| Crystal | Space group | Case | Functional | Result |
|---|---|---|---|---|
| Mg2SSe | P4/mmm | - | GGA-PBEsol | average electron effective mass 0.31 m_e |
| Zr$_3$Al$_3$C$_5$ | P6$_3$/mmc | -4.5% biaxial (10-10) strain at constant perpendicular cell length | r²SCAN | average nearest-neighbor distance 2.074 Å; minimum first-shell distance around Al 1.889 Å; longest Al bond length in the first coordination shell 2.016 Å |